Simulation summary

crystal & symmetry & case & theory & remark & surface energy per unit area [J/m²] & observed \\
\hline
Cu8InGa7O16 & P1 & (110) surface & r2SCAN & may be polar & 0.82 & - \\
moganite (SiO2) & - & (20-1) surface plane & r²SCAN+rVV10 & - & 1.35 & SiO2 (phase not stated): mean surface energy 0.287 J/m² \\
CaGa5 & P6/mmm & (21-31) surface & LDA & - & 0.64 & - \\
tetragonal TiCo4Be3(001) surface & P4/mmm & non-spin-polarized & r2SCAN & - & 2.89 & - \\
monoclinic Na2CrF4(10-2) surface & P21/c & - & r2SCAN & - & 0.27 & - \\
D022 VNi3(001) surface & I4/mmm & non-spin-polarized & r2SCAN & - & 2.88 & - \\
rhombohedral Hf2ZnAl3(10-14) surface & R-3m & - & r2SCAN & - & 2.01 & - \\
rhombohedral Sb8Te3(01-15) surface & R-3m & - & r²SCAN+rVV10 & - & 0.48 & - \\
orthorhombic Ti4N(010) surface & Cmmm & - & r2SCAN & - & 2.21 & - \\
monoclinic NaCuTe2(10-2) surface & P21/c & - & r2SCAN & - & 0.23 & - \\
rhombohedral Bi2Se3(0001) surface & R-3m & - & r2SCAN & - & 0.04 & - \\
Fe11Ru5 & P4/mmm & (102) surface & r2SCAN & - & 2.72 & - \\